First-principles data

Crystal; Space group; Case; Theory; Remark; Result
GaO₄Rh; I4₁md; -; OFR2; -; density of states within about 0.4 eV of the Fermi level 0.534 states/eV per atom
Ag₂Bi₂LiSc; C2/m; -; GGA-PBEsol; -; "lattice constant b 4.556 Å; lattice constant c 7.196 Å; density 8.791 g/cm³; mean distance to the nearest neighbour 2.857 Å; mean distance from Li to its 7 nearest neighbours 2.852 Å; mean distance from Ag to its 7 nearest neighbours 2.850 Å"
(110)-oriented GeN₂Sr surface; I4̄2d; film thickness 4.0 Å; PET-OMat-S (machine-learned potential); -; surface energy 0.93 J/m2
BiCoCuSn; P3m1; neutral native bismuth interstitial, 36 atoms/cell; r²SCAN+SOC; -; density of states within about 0.4 eV of the Fermi level 0.564 states/eV per atom
ordered Mg₀.₂₅Cd₀.₇₅S₀.₂₅Te₀.₇₅; R3m; neutral tellurium vacancy defect (next to 1 Cd and 3 Mg), 32 atoms/cell; HSE; -; "computed widest gap near the Fermi level 1.313 eV; computed gap between filled and empty levels 1.313 eV"
InMg₄PdPt₂; C2/m; -; GGA-PBEsol; -; volume 16.6 Å³/atom
(001)-oriented InPtSr surface; P2₁3; film thickness 3.5 Å; vdW-DF3-opt1; -; work function 3.82 eV
PdPtSi; P4/nmm; -; GGA-PBEsol; -; density of states within about 0.4 eV of the Fermi level 0.222 states/eV per atom
SrCaZrPbO6; R3; -; r²SCAN; -; bulk modulus 138 GPa
AgInMgS₂Se; Cm; -; r²SCAN; -; bulk modulus 55 GPa
ordered Ta₀.₂₅Nb₀.₇₅As₀.₅P₀.₅; Cm; -; GGA-PBEsol; -; formation energy -0.89 eV/atom
ordered K₀.₅Na₀.₅NbO₃; Pm; strontium-for-potassium substitution, 1-in-4 replacement; GGA-PBEsol; doubtful; substitution energy -2.47 eV
AgCa₃Mg₂; C2/m; -; r²SCAN; -; density of states within about 0.4 eV of the Fermi level 0.737 states/eV per atom
AsHSr; P2₁/m; -; HISS; -; computed band gap 1.52 eV
Ga₈TaTe₇; P3̄m1; large pair separation; HSE06+D3(BJ); -; density of states within about 0.4 eV of the Fermi level 0.180 states/eV per atom
(112̄0)-oriented CoCsF₃ surface; P6₃/mmc; film thickness 6.2 Å; r²SCAN+SOC; -; net magnetic moment 0.60 μB/atom
(010)-oriented Al₅Fe₆Mn surface; Cmmm; film thickness 6.0 Å; r²SCAN; doubtful; surface energy 1.75 J/m2
stannite CdCu₂SiTe₄; -; bromine-for-tellurium substitution, 1-in-16 replacement; r²SCAN; -; "net spin moment of the cell 1 μB; largest spin moment on one atom 0.301 μB"
Au₅Sn; R32; niobium-for-gold substitution (next to 10 Au and 2 Sn), 1-in-20 replacement; optB86b-vdW; doubtful: it includes the strain energy of another functional's geometry; substitution energy 0.21 eV
(110)-oriented rock-salt NpTe surface; -; film thickness 8.6 Å; GGA-PBEsol; -; net magnetic moment 2.31 μB/atom
B3 BeSe; -; tellurium-for-beryllium substitution, 1-in-27 replacement; r²SCAN; -; "lattice constant a 5.228 Å; mean distance from the doped site to its 4 nearest neighbours 2.761 Å; change in volume per atom 3.540 %"
CrIr₃; Pm3̄m; -; PET-OMat-S (machine-learned potential); -; volume 13.9 Å³/atom
KBaHgSb; F-43m; (110) surface, 8.7 Å film; r²SCAN+rVV10; -; electron affinity 2.46 eV
ordered Mg₀.₄Cd₀.₄Zn₀.₂S; Imm2; arsenic-for-sulfur substitution (site 5 of 5), 1-in-15 replacement; r²SCAN; -; "net spin moment of the cell 1 μB; largest spin moment on one atom 0.376 μB"
n = 2 Ruddlesden–Popper O₇Sr₃Ti₂; -; silver-for-titanium substitution, 1-in-8 replacement; GGA-PBEsol; -; substitution energy 10.92 eV
MgGeN2; I-42d; (110) surface, 5.0 Å film; rMS-RPBEl; doubtful: it includes the strain energy of another functional's geometry; surface energy 1.68 J/m2
ScAsS3; P21/m; -; PET-MAD-S 1.6+D3(BJ) (machine-learned potential); -; formation energy -1.24 eV/atom
ScZn₈Zr₃; P3m1; tantalum-for-zirconium substitution (next to 12 Zn and 4 Zr), 1-in-9 replacement; GGA-PBEsol; -; substitution energy 0.75 eV
Ag₂Li₂P₂Sr; R3̄m; sulfur-for-phosphorus substitution, 1-in-8 replacement; r²SCAN; -; "lattice constant a 4.356 Å; lattice constant c 23.59 Å; mean distance from the doped site to its 10 nearest neighbours 2.903 Å; change in volume per atom -0.310 %"
Mg₂N₄SiTi; Pmn2₁; arsenic-for-nitrogen substitution (site 1 of 3), 1-in-16 replacement; HSE; -; "lattice constant a 6.417 Å; lattice constant b 5.794 Å; lattice constant c 5.128 Å; mean distance from the doped site to its 4 nearest neighbours 2.347 Å; change in volume per atom 4.369 %"
I₂La₂Pb; R3̄m; neutral lanthanum vacancy defect, vs. pure elements, 35 atoms/cell; r²SCAN+D3(BJ); -; formation energy 4.44 eV
(101̄1)-oriented AuHfN surface; R3̄m; film thickness 12.1 Å; HISS; doubtful: the cells may differ in a second way, such as a distortion that only some of them made, so their differences needn't come from the stated change; computed smallest direct gap 0.677 eV